AgHfTa in P4/nmm, tetragonal / PET-OMAD-S (machine-learned potential) / second-order elastic constant C44: 68.77 GPa / Voigt-Reuss-Hill Poisson ratio ν_VRH: 0.331 / polycrystalline longitudinal sound velocity: 3.795 km s⁻¹ / v_t (polycrystal): 1.908 km s⁻¹ / Θ_D (elastic): 241.3 K
FeIr₃ in Pm-3m, cubic / DFT-PBEsol (remark: not the ground state; doubtful) / second-order elastic constant C44: 297.9 GPa / Voigt-Reuss-Hill Poisson ratio ν_VRH: 0.224 / polycrystalline longitudinal sound velocity: 5.916 km s⁻¹ / v_t (polycrystal): 3.527 km s⁻¹ / Θ_D (elastic): 493.0 K
Cr₂O₆ScV in R3, rhombohedral / MACE-MPA-0 (machine-learned potential) (remark: not the ground state) / second-order elastic constant C44: 96.20 GPa / Voigt-Reuss-Hill Poisson ratio ν_VRH: 0.310 / polycrystalline longitudinal sound velocity: 8.187 km s⁻¹ / v_t (polycrystal): 4.299 km s⁻¹ / Θ_D (elastic): 646.6 K
NaRuFeP2 in I-4m2 / PET-OMat-S (machine-learned potential) / second-order elastic constant C44: 57.09 GPa / Voigt-Reuss-Hill Poisson ratio ν_VRH: 0.201 / polycrystalline longitudinal sound velocity: 5.579 km s⁻¹ / v_t (polycrystal): 3.414 km s⁻¹ / Θ_D (elastic): 456.3 K